Simulation summary

Q: What does transition-state theory on r²SCAN+rVV10 give for the reaction Hf(MeCp)2Me(OMe) → C14H19HfO* + H* (by C-H scission; Hf(MeCp)2Me(OMe) = methoxo(methyl)bis(methylcyclopentadienyl)hafnium) at a full inhibitor layer of butylphosphonic acid (bound by BuPO3H2 → PC4H10O3* + ½ H2; 5.7 per nm²), less one molecule per cell, on bare (0001) face of ruthenium (in-plane cell area 1.57 nm², pressure of the gas 10 Pa) (remark: not checked against measurements; a higher saddle may lie on the way; a product has no bond to the surface, and might desorb; an unconfirmed saddle; the reference layer relaxed to a lower form; with estimated vibrations)?
A: The log10 of the rate constant of the reverse reaction in s⁻¹ at 250 °C is -5.9.

Task: estimate the transition-state theory on rev-vdW-DF2//r²SCAN+rVV10 result for the reaction AcOH → OAc* + H* (by O-H scission, with the H going to the surface's N; AcOH = acetic acid) on bare TiN(100) (1.16 nm² cell, gas at 10 Pa) (remark: this method missed its lab check on sticking probabilities; its electronic state is in doubt; the saddle may be that of another motion).
Answer: log10 of the rate constant of the reverse reaction in s⁻¹ at 250 °C 8.9 and log10 of the forward turnover frequency in s⁻¹ at 250 °C, neglecting the reverse reaction 4.5